When Zn3IrNi12 in P4/mmm is calculated with DFT-r2SCAN, the site moments (Ir) is 0.74 μB.
When Ga5Rh4Mn in P4/mmm is calculated with DFT-r2SCAN, the site moments (Mn) is 3.28 μB.
We ran DFT-r2SCAN on InCaF6 in Fm-3m and found that its site moments (F) is 0.17 μB.
When NpAg2LiCl8 in P2/m is calculated with r2SCAN+rVV10, the site moments (Ag) is -0.21 μB and the site moments (Np) is 2.83 μB.